With LDA, we obtain for LaTiNO2 (Pmma) a CBM effective mass of 0.48 m₀.